Computed values

| Crystal | Space group | Method | Result |
|---|---|---|---|
| tetragonal Np2Se5 | P4_2/nmc | r2SCAN meta-GGA | sizes of spin moments (with spin-orbit coupling, Np) 3.26 μB; sizes of spin moments (with spin-orbit coupling, Se) 0.10 μB; net spin moment (with spin-orbit coupling) 6.42 μB per formula unit |
| CaSc2PaS6 | R3 | r2SCAN meta-GGA | sizes of spin moments (with spin-orbit coupling, Pa) 0.81 μB; net spin moment (with spin-orbit coupling) 0.92 μB per formula unit |